In6AlP3Sb4 (R3m), at 0.5 GPa | PET-OMat-S (machine-learned potential) | lowest optical-branch frequency at the BZ center (negative for an imaginary mode): 21.28 cm^-1
Ga2Al5P2As5 (R3m) | GGA-PBE | mean atomic volume: 23 Å³ per atom
cubic perovskite YAlO3, at 5 gigapascals | GW (G₀W₀@PBE) | calculated E_g^dir: 5.368 eV
NbW2MoSe8 (No. 25), +1.5% isotropic strain within the (010) plane | PBE+D3(BJ) | calculated band-gap energy: 0.0 eV